First-principles data

Task: estimate the DFT (r2SCAN) result for Mg2Cu in Fddd.
Answer: bulk modulus 62 GPa

Task: estimate the r2SCAN+rVV10 result for Li2SnI4 in R-3m.
Answer: bulk modulus 13 GPa

Q: What does DFT (r2SCAN) give for As4 Ga3 Na3 O12 in F-43c, no. 219?
A: The bulk modulus is 39 GPa.

Q: What does DFT (r2SCAN) give for O48 Pt1 Sr15 Ti16 in I4mm, no. 107?
A: The bulk modulus is 147 GPa.

Q: What does DFT (r2SCAN) give for Mg2 N1 Na1 Zr2 in P-3m1, no. 164?
A: The bulk modulus is 53 GPa.

Q: What does DFT (r2SCAN) give for Cu1 S2 Y1 in Pnma, no. 62?
A: The bulk modulus is 77 GPa.

Q: What does DFT (r2SCAN) give for B1 Pr1 Pt4 in P6/mmm, no. 191?
A: The bulk modulus is 195 GPa.

Q: What does DFT (r2SCAN) give for Al1 Mn3 in I4/mmm, no. 139?
A: The bulk modulus is 100 GPa.

Task: estimate the DFT (r2SCAN) result for Bi1 La1 Se4 Sr4 in I4/m, no. 87.
Answer: bulk modulus 44 GPa

Q: What does r2SCAN+rVV10 give for F2 O4 Pb1 S1 in P2_1/c, no. 14?
A: The bulk modulus is 43 GPa.

Q: What does DFT (r2SCAN) give for Ga3 Na3 O12 W2 in Ia-3d, no. 230?
A: The bulk modulus is 108 GPa.

Task: estimate the DFT-PBEsol result for Y4Pt2N in Fd-3m.
Answer: bulk modulus 113 GPa

Q: What does DFT (r2SCAN) give for Al1 O4 Sb1 in Cmmm, no. 65?
A: The bulk modulus is 226 GPa.

Q: What does DFT (r2SCAN) give for Mg1 O3 Zr1 in R3c, no. 161?
A: The bulk modulus is 161 GPa.

Q: What does DFT (r2SCAN) give for SrThNi4Ge2As2 in P4/mmm?
A: The bulk modulus is 78 GPa.

Task: estimate the DFT (r2SCAN) result for Pt5 Si1 Y1 in P4/mmm, no. 123.
Answer: bulk modulus 203 GPa